First-principles data

| Compound | Space group | Functional | Remark | net magnetization [μB per atom] |
|---|---|---|---|---|
| B₆Ni₁₃Pt₈Si₂ | Fm3̄m | r2SCAN meta-GGA | the magnetic order is undecided | 0.0 |
| orthorhombic CrLaO₃ | - | r2SCAN meta-GGA | - | 0.0 |
| CIn₂Ta₂ | P6₃/mmc | r2SCAN meta-GGA | - | 0.0 |
| BaCaPd₄Si₄ | C2 | r2SCAN meta-GGA | - | 0.0 |